gallium zinc oxide (amorphous, 5 Ga per 1 Zn), Ga atom (bonded to 5 O; to 4 O without the defect; 2.61 Å from the defect) at interstitial H (charge -1; as a hydroxyl; nearest metals Ga at 2.3 Å, Ga at 2.4 Å, Ga at 2.6 Å, Zn at 2.7 Å and Ga at 3.1 Å) by r2SCAN (remark: such values missed their lab check; a learned potential made the glass; metals trap two of the electrons) -> C_Q (e²qQ/h) of ⁷¹Ga -21.7 MHz, quadrupole asymmetry parameter η 0.58
thermal ALD of Ru on Ru(101̄1) using Ru(chd)(CO)₃ and H₂O, doses: 10 Pa for 2 s then 100 Pa for 10 s, with 5 s purges, chd: 1,3-cyclohexadiene by a mean-field microkinetic model on RPBE//rev-vdW-DF2 (worse than guessing on published processes) (remark: this model missed its lab check; the precursor already loosens a ligand as it lands; the model has no sink for the precursor's carbon, so any that stays limits growth; unlimited, CVD-like growth from an endless supply of gas) -> net areal density of Ru atoms added per cycle at 100 °C 17 atoms/nm²
HfSiO4 (space group I41/amd), Co on Hf's site, charge -1, spin 2, about C2v symmetry, nucleus: O with 1 Si at 1.62 Å, 1 Hf at 2.10 Å and 1 Co at 2.12 Å, 2.12 Å from the atom with the most spin, mean of 2 alike by r2SCAN on HSE06 geometries -> ¹⁷O quadrupolar coupling constant C_Q 3.36 MHz, spin density integrated over the atom's Voronoi cell 0.132 electrons
gaseous GeCl4(NH3), name: amminetetrachlorogermanium by binary-encounter-Bethe (BEB) theory on Hartree-Fock orbitals with an ωB97M-V threshold (remark: this method missed its lab check) -> peak electron-impact total ionization cross section (TICS) 18.0 Å²
bare Rh(111) surface, ordered monolayer of the phosphonic acid C2H7O3P (R-PO(OH)2 → RPO3H* + ½ H2, R = ethyl), packing density 4.6 molecules/nm², 2 per supercell by r2SCAN+rVV10 on rev-vdW-DF2 geometries (remark: this kind of calculation missed its lab check; such changes were mostly too negative) -> work-function modification Δϕ due to the coating -2.30 eV
clean 4H-SiC(112̄0) surface, Cl atom (bonded to Si of the surface) of reacted HCl (split into Cl (on Si) and H (on C)), coverage 0.93 × 10¹⁴ cm⁻² by r2SCAN ΔSCF on r2SCAN+rVV10 geometries (remark: not checked against measurements; other products may be lower) -> Cl 2p3/2 binding energy minus that of Cl bonded to H in gaseous HCl -3.33 eV, Cl 2p3/2 binding-energy shift excluding final-state relaxation, relative to Cl bound to H in gaseous HCl -0.52 eV, electronic relaxation part of the chlorine 2p3/2 XPS shift, referenced to Cl attached to H in HCl vapour -2.81 eV
TiN(111), with a full layer of NH in the places of the next N, N atom (in NH3, which has no bond to the surface; bonded to 3 H; accepting an H bond from N, donating an H bond to N) of reacted NH2 (turned into NH3 (with H from the slab, with no bond to the surface)), coverage 1.08 per nm² by r2SCAN on r2SCAN+rVV10 geometries (remark: an idealized termination; other products may be lower) -> Bader effective charge of nitrogen in the ground state -1.26 e
ferroelectric orthorhombic hafnium oxide, aluminum-silicon pair (Al_Hf–Si_Hf), charge 0, spin 1/2, about C1 symmetry, nucleus: O with 1 Si at 1.66 Å and 2 Hf at 2.19 to 2.34 Å, 2.57 Å from the atom with the most spin by HSE06 (remark: a lower, rearranged state exists; the electron may be partly the host's own) -> ¹⁷O HFC principal value A_ii (lowest in magnitude) -5.03 MHz, intermediate-magnitude principal value of the ¹⁷O hyperfine tensor -5.32 MHz, largest-magnitude principal value of the ¹⁷O hyperfine tensor -36.6 MHz, core correction A_1c to the ¹⁷O Fermi-contact hyperfine coupling 8.47 MHz